Computed values

At the LDA level, hexagonal Rb1 Sb1 Zn1 in P6₃/mmc, no. 194 (remark: doubtful: the gap is so narrow that the bands may be inverted) shows a hole effective mass (harmonic mean over directions) of 0.041 mₑ. At the HSE06 level, orthorhombic Nb4 Pt1 in Fmmm, no. 69 shows a density of states within about 0.2 eV of the Fermi energy of 0.875 states/eV per atom. At the HSE06 level, orthorhombic Al1 As4 In4 P1 in Imm2, no. 44 (pressurized to 3 GPa) shows a length of lattice vector a of 4.165 Å, a unit cell dimension b of 4.165 Å, a c lattice constant of 29.49 Å, a mass density of 5.302 g/cc, a ⟨dNN⟩ of 2.532 Å and a min. In–1NN distance of 2.531 Å. At the PBEsol level, rhombohedral As2 B4 P1 Sb1 in R3m, no. 160 shows a conduction-band effective mass of 0.31 mₑ.